Calculated properties

[harmonic transition-state theory on optB88-vdW//rev-vdW-DF2] reaction MoH2Cp2* + H* → MoHCp2* + H2* on Mo(110) precovered with 11.4 H per nm², simulation cell of 1.75 nm² in the surface plane (remark: the same calculation in rev-vdW-DF2 missed its lab check on clean surfaces' barriers; an adsorbate's ring lies on the surface, and has nearly left its metal; an adsorbed state may be short-lived; the barrier may be far too high, as the path may not begin at the reactant's lowest pose; may be too fast, as any rise to the separated fragments isn't counted): log10 of the forward rate constant in s⁻¹ (200 °C, per site at unit coverages) = -19.4, log10 of the forward rate constant in s⁻¹ (300 °C, per site at unit coverages) = -13.5, log10 of the forward rate constant in s⁻¹ (400 °C, per site at unit coverages) = -9.4
[harmonic transition-state theory on r2SCAN+rVV10//rev-vdW-DF2] reaction CHCHCHCHCCHCH* + O* → CHCHCCHCHCHC* + OH* on the Rh(100) surface (remark: the same calculation in rev-vdW-DF2 missed its lab check on barriers): log10 of the forward rate constant in s⁻¹ (200 °C, per site at unit coverages) = 3.6, log10 of the forward rate constant in s⁻¹ (300 °C, per site at unit coverages) = 5.1, log10 of the forward rate constant in s⁻¹ (400 °C, per site at unit coverages) = 6.2, log10 of the backward rate constant in s⁻¹ (300 °C, per site at unit coverages) = 2.8
[harmonic transition-state theory on rev-vdW-DF2] the reaction Al(C2H5)3* + ZrCpCl3* → Al(C2H5)3Cl* + ZrCpCl2* on Al-terminated D023-ZrAl3(110) (remark: this method missed its lab check on barriers): log10 of the forward rate constant in s⁻¹ (200 °C, per site at unit coverages) = 4.8, log10 of the forward rate constant in s⁻¹ (300 °C, per site at unit coverages) = 6.3, log10 of the forward rate constant in s⁻¹ (400 °C, per site at unit coverages) = 7.3, log10 of the backward rate constant in s⁻¹ (300 °C, per site at unit coverages) = 5.0
[harmonic transition-state theory on r2SCAN+rVV10//rev-vdW-DF2] reaction (Cp)* → CHCHCHCHCH* on Si-terminated Mo5Si3(110) (remark: the same calculation in rev-vdW-DF2 missed its lab check on barriers): log10 of the forward rate constant in s⁻¹ (200 °C) = 6.4, log10 of the forward rate constant in s⁻¹ (300 °C) = 7.6, log10 of the forward rate constant in s⁻¹ (400 °C) = 8.4, log10 of the backward rate constant in s⁻¹ (300 °C) = 4.3